[rev-vdW-DF2] out-diffusion of N toward the Si-terminated hexagonal MoSi2(10-11) surface, most weakly bound atom of a 9.8 atoms/nm² N adlayer (7 per cell), the rest remaining adsorbed, from its most stable site at a depth of 2.15–4.3 Å to its most stable subsurface site within 2.15 Å of the surface (remark: not checked against measurements; the layer reconstructs the surface, and other reconstructions may be lower; a whole plane shifted sideways, so it may depend on the slab's size; not the effective barrier, as the route passes a lower minimum that would trap the atom): energy of the saddle point relative to the starting site (without zero-point energy) = 0.21 eV
[LAK ΔSCF on r2SCAN geometries] amorphous In2O3, In atom (neighbours O at 2.10, 2.14, 2.18, 2.27, 2.32 and 2.39 Å; nearest metal In at 3.15 Å; 2.4 Å from the defect) at interstitial H (charge +1; as a hydroxyl; nearest metals In at 2.4 Å, In at 2.7 Å, In at 2.8 Å, In at 2.9 Å and In at 3.7 Å) (remark: not checked against measurements; a learned potential made the glass; without the cell's charged background, about 0.2 eV higher per unit of positive charge): core-level In 3d binding-energy shift (relative to its element's mean in the defect-free film) = 0.65 eV